Simulation summary

Compound & System & Functional & Remark & Result \\
\hline
AlN(10-10) surface with every topmost Al capped by one NH$_{2}$ and every topmost N by one H & C atom (in C2H3O2, which has no bond to the surface; bonded to 3 H and C) of reacted acetic acid (split into C2H3O2 (with no bond to the surface) and H (on N)), surface coverage 1.08 nm⁻² & HSE06 ΔSCF on r2SCAN+rVV10 geometries & not checked against measurements; other products may be lower & core-level C 1s binding-energy shift (relative to C bonded to 3 H and C in gaseous AcOH) -2.42 eV \\
Zr dissolved interstitially in a-SiCN:H with 39% H & mean over the most stable site of each cell & r2SCAN+rVV10 on r2SCAN geometries & not checked against measurements; the glass is a bond-switching model & transition level above valence band (+2/+1) 0.78 eV; transition level above valence band (+1/0) 1.23 eV \\
HfO2/SiO2 on Si0.5Ge0.5(001) strained to Si & Si atom (bonded to 3 O at 1.61 to 1.66 Å and 1 Si at 2.50 Å; 1.2 Å from the defect's centre; 2.5 Å into the amorphous SiO2 from the Si0.5Ge0.5/SiO2 interface at the channel's upper face) at an O vacancy (charge 0; 2.3 Å into the amorphous SiO2 from the Si0.5Ge0.5/SiO2 interface at the channel's upper face) in a stack & r2SCAN ΔSCF on HSE06 geometries & atoms' shifts narrowly missed their lab check; one small model of the interface; the alloy is an ordered stand-in; the frozen core made Si's shifts 12% too large in test molecules; includes this model's interface dipole & core-level Si 2p binding-energy shift (relative to the mean line inside the Si0.5Ge0.5 without the defect) 2.98 eV \\
fluorinated TiO$_{2}$ anatase (001) with on-top F at 4.7 per nm² & etch step HCl(g) → Cl (on 1 Ti) + H (on 1 O), with the surface's Ti-F formed (HCl splitting its H-Cl bond, starting over Ti and O), 1.28 nm² slab cell & ωB97M-V//r2SCAN+rVV10 & not checked against measurements & adsorption energy before reaction (negative if bound) -0.22 eV; reaction energy (from the separated reactants to the product) -0.62 eV \\